Simulation summary

GeSi₂N₄ in #11, neutral vacant Ge site, calculated in a cell of 28 atoms | DFT-PBEsol | average outward breathing displacement of the defect's nearest neighbours 0.054 angstrom | maximum host-atom displacement 0.161 angstrom
InTaSe₂ (112̄0) surface in #187, 6.8 Å thin film | PET-OMAD-S (machine-learned potential) | surface energy 0.9 J/m2
Sn₄Cu in #68 | DFT (LDA) (remark: doubtful: it includes the strain energy of another functional's geometry) | E_f 0.0 eV per atom
Al₃Cu (010) surface in #12, 5.6 Å thin film | DFT-PBEsol | average nearest-neighbor distance 2.588 angstrom | extent of the slab's atomic coordinates along the surface normal 4.272 angstrom | minimum interatomic distance 2.526 angstrom
B₂NP in #8, Zn substitutional on B (site 4 of 6), 5.56% Zn-doped | DFT-PBEsol | lattice parameter along the a axis 11.40 angstrom | b lattice parameter 2.833 angstrom | lattice constant c 7.021 angstrom | mean dopant–nearest-neighbour distance 1.908 angstrom | per-atom volume change ΔV/V_0 8.207 %
Nb₂As₃P in #8 | PET-OMAD-S (machine-learned potential) | lowest zone-center optical phonon frequency (negative if imaginary) 125.3 1/cm
pyrite-type PtSb₂, Pb substitutional on Sb, 6.25% Pb-doped | DFT-PBEsol | density of states N(E) averaged over approximately E_F ± 0.4 eV 0.258 states/eV per atom
Sn₃Ge₃N₈ in #6, neutral vacant N site (site 2 of 8), 28-atom host supercell, chemical potentials taken from the elemental phases | DFT-PBE (remark: doubtful: it includes the strain energy of another functional's geometry) | defect formation enthalpy ΔH_f 1.3 eV
1T-PtSe₂ in #164, nanosheet, 2 ML | optB88-vdW | IP 5.1 eV
WMoO6 in Pmn21, sheet, 2 layers | HSE06@PBE | calculated band-gap energy 2.8 eV
2H-WTe2 in P63/mmc, sheet, 1 layer | optB86b-vdW | cleavage energy 0.4 J/m2
C15 Ir₂Sc, neutral vacant Sc site, calculated in a cell of 24 atoms | DFT-PBEsol | average outward breathing displacement of the defect's nearest neighbours -0.041 angstrom | maximum host-atom displacement 0.263 angstrom
W4Mo in Fmmm | DFT-r2SCAN | density of states N(E) averaged over approximately E_F ± 0.2 eV 0.419 states/eV per atom
Al₂PAs in #156, neutral vacant As site, biaxial ε_∥ = +1.2% on (0001), 36 atoms/cell | PW91 (remark: doubtful: the moment doesn't fit the electron count, so bands are partly filled on this k-mesh) | total magnetic moment per cell 0.718 μB | maximum spin magnetic moment on a single atom 0.034 μB
Ga₃In₃P₄As₂ in #156, S substitutional on As (next to 4 In), 1/6 substitution | SevenNet-l3i5 (machine-learned potential) | substitution energy E_sub -0.7 eV
SnGe5Si2 in P3m1, neutral Si vacancy (next to 1 Ge and 3 Sn), 32-atom cell | DFT (LDA) | density of states N(E) averaged over approximately E_F ± 0.4 eV 0.176 states/eV per atom
BN, nanosheet | DFT-PBEsol | calculated band-gap energy 4.6 eV
Zr₂HfN₃ (101̄0) surface in #164, 5.5 Å thin film | PET-MAD-S 1.6 (machine-learned potential) | surface energy 2.6 J/m2
B₂SbP in #115 | PBE+D3(BJ) | cell volume per atom 14 Å3/atom
LiGe in I41/a, (110) surface, 7.0 Å film | DFT-PBEsol | calculated band-gap energy 0.0 eV
In4AlP5 in I-4, Te substituting for P (next to 4 In), 1 in 15 | DFT-PBEsol | substitution energy E_sub 1.0 eV
ZrHfS₄ in #12, nanosheet, 1-layer-thick film | optB88-vdW (remark: doubtful) | electron band mass 0.48 m₀
rhombohedral NbLiO₃ (112̄0) surface in #161, 10.3 Å thin film | DFT-PBEsol | electron affinity χ 3.9 eV; vs lab value: NbLiO3 (R3c): electron affinity = 1.5 eV
RhLaGe₃ (100) surface in #107, 6.6 Å thin film | PET-OMAD-S (machine-learned potential) | surface energy 1.0 J/m2